| Crystal | Space group | Case | Method | Ionization potential [eV] |
|---|---|---|---|---|
| FeBi2SnO6 | P21/c | (010) surface, 6.0 Å film | HSE06 | 5.43 |
| gallium aluminum nitride (Ga3AlN4) | R3m | (11-20) facet, t_film = 7.9 Å | PBEsol | 5.71 |
| Rb-Na-Bi compound RbNa2Bi | Fm-3m | (110) facet, t_film = 16.9 Å | TASK | 2.38 |
| rubidium strontium tin telluride (Rb2SrSnTe4) | I-42m | (001) facet, t_film = 8.0 Å | r2SCAN | 5.57 |